Computed values

Q: What does harmonic transition-state theory on optB88-vdW//rev-vdW-DF2 give for the reaction Ru(C2H5)Cp(CO)2* → Ru(C2H5)Cp(CO)* + CO* on Ru(10-15) precovered with 8.9 O per nm² (1.69 nm² surface supercell) (remark: the same calculation in rev-vdW-DF2 missed its lab check on clean surfaces' barriers; the layer has a lower arrangement that the search missed; the barrier may be too high, as the path starts above the reactants' lowest state; the layer rearranges into a higher form than its reference, and a lower one may exist; the search may have missed a lower arrangement of the layer; may be too fast, as any rise to the separated fragments isn't counted)?
A: The log10 of the probability of reaction per impinging gas molecule at 300 °C, provided the layer does not block it is 0.0.

Task: estimate the harmonic transition-state theory on optB88-vdW//rev-vdW-DF2 result for the reaction HCOOH* → HCOO* + H* on Ir(111) precovered with 3.1 acac per nm² (1.61 nm² cell, acac: acetylacetonate) (remark: the same calculation in rev-vdW-DF2 missed its lab check on clean surfaces' barriers; the layer has a lower arrangement that the search missed; counts from the reactant's rearranged layer; the top may be too high, as its layer is in a higher form than the reactant's; the search may have missed a lower arrangement of the layer; any barrier to entering the layer is left out).
Answer: log10 of the probability of reaction per impinging gas molecule at 300 °C, provided the layer does not block it -4.8

Task: estimate the harmonic transition-state theory on r²SCAN+rVV10//rev-vdW-DF2 result for the reaction (CH3)2NNH2* → N(CH3)2* + NH2* on Mo(110) precovered with 5.3 Br per nm² (1.12 nm² cell) (remark: the same calculation in rev-vdW-DF2 missed its lab check on clean surfaces' barriers; the layer rearranges into a higher form than its reference, and a lower one may exist; any barrier to entering the layer is left out; may be too fast, as any rise to the separated fragments isn't counted).
Answer: log10 of the probability of reaction per impinging gas molecule at 300 °C, provided the layer does not block it 0.0

Q: What does harmonic transition-state theory on r²SCAN+rVV10//rev-vdW-DF2 give for adsorbed RuCl2(CO)3 splitting into adsorbed RuCl2(CO)2 and adsorbed CO on the Al-terminated (100) facet of RuAl, precovered with 5.6 CH3 nm⁻² (1.07 nm² surface supercell) (remark: the same calculation in rev-vdW-DF2 missed its lab check on clean surfaces' barriers; the layer rearranges into a higher form than its reference, and a lower one may exist; any barrier to entering the layer is left out; may be too fast, as any rise to the separated fragments isn't counted)?
A: The log10 of the probability of reaction per impinging gas molecule at 300 °C, provided the layer does not block it is 0.0.

Task: estimate the harmonic transition-state theory on optB88-vdW//rev-vdW-DF2 result for the reaction SiF3N(CH3)2* → N(CH3)2* + SiF3* on Si-terminated PtSi(011) (axes b < a < c) (remark: the same calculation in rev-vdW-DF2 missed its lab check on barriers).
Answer: log10 of the reaction probability per incident gas molecule at 300 °C -1.5

Q: What does harmonic transition-state theory on r²SCAN+rVV10//rev-vdW-DF2 give for the reaction Si2Cl6* → SiCl2SiCl3* + Cl* on Si-terminated Mo3Si(110) precovered with 3.0 CO per nm² (1.35 nm² cell) (remark: the same calculation in rev-vdW-DF2 missed its lab check on clean surfaces' barriers; any barrier to entering the layer is left out; DFT didn't follow the whole path; may be too fast, as any rise to the separated fragments isn't counted)?
A: The log10 of the probability of reaction per impinging gas molecule at 300 °C, provided the layer does not block it is -0.4.

Task: estimate the harmonic transition-state theory on RPBE//rev-vdW-DF2 result for the reaction Ni(tmeda)Cl2* → NiCl2* + tmeda* on Al/Ni-terminated NiAl(110) precovered with 11.0 H per nm² (1.64 nm² cell, tmeda: tetramethylethylenediamine) (remark: any barrier to entering the layer is left out; only an estimate, as no saddle converged; may be too fast, as any rise to the separated fragments isn't counted; may be bound too weakly, as this method favours another spin).
Answer: log10 of the probability of reaction per impinging gas molecule at 300 °C, provided the layer does not block it -8.5

Task: estimate the harmonic transition-state theory on r²SCAN+rVV10//rev-vdW-DF2 result for H2O2(a) → OOH(a) + H(a) on Rh(111) precovered with 1.3 hexafluoroacetylacetonato ligands/nm² (1.57 nm² cell, hfac: hexafluoroacetylacetonate) (remark: the same calculation in rev-vdW-DF2 missed its lab check on clean surfaces' barriers; any barrier to entering the layer is left out; only an estimate, as no saddle converged; the slab's lower magnetic state isn't used; may be too fast, as any rise to the separated fragments isn't counted; a reactant or product has no intact minimum).
Answer: log10 of the probability of reaction per impinging gas molecule at 300 °C, provided the layer does not block it -0.5

Q: What does harmonic transition-state theory on r²SCAN+rVV10//rev-vdW-DF2 give for the surface reaction WO2Cl2_ad → WOCl2_ad + O_ad on Si-terminated WSi2(112) (tetragonal phase) in the presence of 7.2 coadsorbed H per nm² (1.24 nm² surface supercell) (remark: the same calculation in rev-vdW-DF2 missed its lab check on clean surfaces' barriers; may be too fast, as any rise to the separated fragments isn't counted)?
A: The log10 of the probability of reaction per impinging gas molecule at 300 °C, provided the layer does not block it is 0.0.

Task: estimate the harmonic transition-state theory on optB88-vdW//rev-vdW-DF2 result for the reaction Si2H6* → SiH3SiH2* + H* on Si-terminated IrSi(011) (axes b < a < c) precovered with 4.4 PF3 per nm² (1.57 nm² surface supercell) (remark: the same calculation in rev-vdW-DF2 missed its lab check on clean surfaces' barriers; the saddle has no imaginary mode on a rigid slab; any barrier to entering the layer is left out).
Answer: log10 of the probability of reaction per impinging gas molecule at 300 °C, provided the layer does not block it -2.9

Q: What does harmonic transition-state theory on RPBE//rev-vdW-DF2 give for the reaction Cu(dmap)2* → Cu(CH3N(CH3)CH2CH(CH2)O)(dmap)* + H* on Al-terminated θ-CuAl2(001) precovered with 16.4 H per nm² (1.83 nm² cell, dmap: 1-dimethylamino-2-propoxide) (remark: the barrier may be far too high, as the path may not begin at the reactant's lowest pose; the surface itself rearranges; the layer rearranges into a higher form than its reference, and a lower one may exist; may include a further rebuilding of the surface; may be too fast, as any rise to the separated fragments isn't counted)?
A: The log10 of the probability of reaction per impinging gas molecule at 300 °C, provided the layer does not block it is -29.7.

Task: estimate the harmonic transition-state theory on RPBE//rev-vdW-DF2 result for the reaction Co(iPr-amd)2* → Co(iPr-amd)* + iPr-amd* on Co/Si-terminated CoSi(100) precovered with 1.9 N(CH3)2 per nm² (1.56 nm² cell, iPr-amd: N,N'-diisopropylacetamidinate) (remark: the barrier may be far too high, as the path may not begin at the reactant's lowest pose; the surface itself rearranges; the layer rearranges into a higher form than its reference, and a lower one may exist; only an estimate, as no saddle converged; may be too fast, as any rise to the separated fragments isn't counted; may be bound too weakly, as this method favours another spin).
Answer: log10 of the probability of reaction per impinging gas molecule at 300 °C, provided the layer does not block it -54.2

Q: What does harmonic transition-state theory on rev-vdW-DF2 give for the reaction SiH3N(CH3)2* → N(CH3)2* + SiH3* on Ni-terminated δ-Ni2Si(100) (axes b < a < c) precovered with 3.8 N(CH3)2 per nm² (1.05 nm² surface supercell) (remark: this method missed its lab check on clean surfaces' barriers; the barrier may be too high, as the path starts above the reactants' lowest state; the layer rearranges into a higher form than its reference, and a lower one may exist; may be too fast, as any rise to the separated fragments isn't counted)?
A: The log10 of the probability of reaction per impinging gas molecule at 300 °C, provided the layer does not block it is -13.2.

Task: estimate the harmonic transition-state theory on RPBE//rev-vdW-DF2 result for the reaction NiCp(NO)* → Ni(NO)* + (Cp)* on Si-terminated NiSi2(111) precovered with 2.6 N(CH3)2 per nm² (1.15 nm² surface supercell) (remark: may be too fast, as any rise to the separated fragments isn't counted).
Answer: log10 of the probability of reaction per impinging gas molecule at 300 °C, provided the layer does not block it -14.8

Q: What does harmonic transition-state theory on RPBE//rev-vdW-DF2 give for the reaction Ti(N(CH3)2)3(Cp)* → Ti(CH3NCH2)(N(CH3)2)2(Cp)* + H* on Si-terminated C54-TiSi2(111) precovered with 8.8 Cl per nm² (1.82 nm² cell) (remark: the surface itself rearranges; counts from the reactant's rearranged layer; may include a further rebuilding of the surface; any barrier to entering the layer is left out; only an estimate, as no saddle converged; may be too fast, as any rise to the separated fragments isn't counted)?
A: The log10 of the probability of reaction per impinging gas molecule at 300 °C, provided the layer does not block it is -18.6.

Q: What does harmonic transition-state theory on RPBE//rev-vdW-DF2 give for cleavage of SiH2Cl2* into SiH2Cl* and Cl* on NiSi(111) with Ni/Si termination and 6.9 preadsorbed Cl per nm² (1.16 nm² surface supercell)?
A: The log10 of the probability of reaction per impinging gas molecule at 300 °C, provided the layer does not block it is -26.2.

Q: What does harmonic transition-state theory on RPBE//rev-vdW-DF2 give for the surface reaction Si2H6_ad → SiH3SiH2_ad + H_ad on Si-terminated MoSi2(112) (tetragonal phase) in the presence of 8.1 coadsorbed Cl per nm² (1.24 nm² surface supercell) (remark: the layer has a lower arrangement that the search missed; the saddle has no imaginary mode on a rigid slab; the surface itself rearranges; the layer rearranges into a higher form than its reference, and a lower one may exist; may include a further rebuilding of the surface)?
A: The log10 of the probability of reaction per impinging gas molecule at 300 °C, provided the layer does not block it is -19.2.

Q: What does harmonic transition-state theory on rev-vdW-DF2 give for cleavage of SiH4* into SiH3* + H* on a CoSi2(111) slab terminated by Si and pre-covered by 6.3 CH2CHCH2 per nm² (1.12 nm² surface supercell) (remark: this method missed its lab check on clean surfaces' barriers; the barrier may be too high, as the path starts above the reactants' lowest state; the surface itself rearranges; the layer rearranges into a higher form than its reference, and a lower one may exist; the search may have missed a lower arrangement of the layer; the barrier may be too low, as DFT didn't follow the whole path)?
A: The log10 of the probability of reaction per impinging gas molecule at 300 °C, provided the layer does not block it is -20.3.

Task: estimate the harmonic transition-state theory on optB88-vdW//rev-vdW-DF2 result for Al(CH3)2Cl* → Al(CH3)Cl* + CH3* on I-precovered, Al-terminated Al3Ti(110) (6.4 I/nm²) (1.4 nm² surface supercell) (remark: the same calculation in rev-vdW-DF2 missed its lab check on clean surfaces' barriers; the layer has a lower arrangement that the search missed; the barrier may be too high, as the path starts above the reactants' lowest state; the surface itself rearranges; counts from the reactant's rearranged layer; the top may be too high, as its layer is in a higher form than the reactant's; DFT didn't follow the whole path; may be too fast, as any rise to the separated fragments isn't counted).
Answer: log10 of the probability of reaction per impinging gas molecule at 300 °C, provided the layer does not block it -19.8

Task: estimate the harmonic transition-state theory on optB88-vdW//rev-vdW-DF2 result for the reaction Si2H6* → SiH3SiH2* + H* on Ru/Si-terminated CsCl-type RuSi(110) precovered with 3.1 PF3 per nm² (0.97 nm² cell) (remark: the same calculation in rev-vdW-DF2 missed its lab check on clean surfaces' barriers).
Answer: log10 of the probability of reaction per impinging gas molecule at 300 °C, provided the layer does not block it 0.0

Task: estimate the harmonic transition-state theory on RPBE//rev-vdW-DF2 result for the reaction Sc(N(CH3)2)3* → Sc(CH3NCH2)(N(CH3)2)2* + H* on Al/Sc-terminated Al3Sc(111) precovered with 3.4 N(CH3)2 per nm² (2.03 nm² surface supercell) (remark: the surface itself rearranges; the layer rearranges into a higher form than its reference, and a lower one may exist; may be too fast, as any rise to the separated fragments isn't counted).
Answer: log10 of the probability of reaction per impinging gas molecule at 300 °C, provided the layer does not block it -33.4

Q: What does harmonic transition-state theory on rev-vdW-DF2 give for the surface step Al(CH3)2Cl(ads) → Al(CH3)Cl(ads) + CH3(ads) on Al/Rh-terminated RhAl(110) with a preadsorbed Cl coverage of 5.9 nm⁻² (1.01 nm² surface supercell) (remark: this method missed its lab check on clean surfaces' barriers; the barrier may be too high, as the path starts above the reactants' lowest state; the layer rearranges into a higher form than its reference, and a lower one may exist; may be too fast, as any rise to the separated fragments isn't counted)?
A: The log10 of the probability of reaction per impinging gas molecule at 300 °C, provided the layer does not block it is -0.9.